Computed values

At the r2SCAN level, Ca on Si's site in ZrSiO4 (I41/amd) (remark: this charge state isn't settled) shows a r_min(Ca–O), charge state q = +4 of 2.22 Å, an off-center distance of the Ca dopant, charge state +4 of 1.69 Å, a r_min(Ca–O), charge state q = +3 of 2.11 Å, an off-center distance of the Ca dopant, charge state +3 of 1.43 Å, a r_min(Ca–O), charge state q = +2 of 2.05 Å and an off-center distance of the Ca dopant, charge state +2 of 1.55 Å.